First-principles data

According to r²SCAN, Sc<sub>3</sub>MnNi<sub>2</sub>(110) surface (P4/mmm) (d<sub>slab</sub> = 6.6 Å) has a surface energy σ of 1.40 J m⁻².
According to r²SCAN, the (100) surface of Cu2CdGeS4 (I-42m) (10.9 Å film) has a surface energy σ of 0.86 J m⁻².
At the PBEsol level, HfZr<sub>2</sub>Ga<sub>2</sub>(101) surface (P4/mbm) (d<sub>slab</sub> = 11.5 Å) shows a surface energy σ of 2.09 J m⁻².
According to BEEF-vdW, ZnGaSnSb<sub>3</sub>(100) surface (Imm2) (d<sub>slab</sub> = 8.8 Å) (remark: doubtful: it includes the strain energy of another functional's geometry) has a surface energy σ of 0.47 J m⁻².